First-principles data

crystal; method; remark; dielectric layer mass density [g/cm^3]; optical permittivity of the dielectric
amorphous Hf0.8Pr0.2O1.9 in contact with gallium nitride; DFT (r2SCAN); a learned potential made the glass; 8.530; 4.134
amorphous Sc2Ti2O7 in contact with gallium nitride; DFT (r2SCAN); a learned potential made the glass; 3.441; 4.305
amorphous P0.5Sc0.5O1.71N0.19 in contact with 4H-SiC; DFT (r2SCAN); a learned potential made the glass; 2.797; 2.965
amorphous Ti0.6Hf0.4O2 in contact with ML tungsten diselenide; DFT (r2SCAN); "a learned potential made the glass; this method failed its lab check"; 5.607; 4.509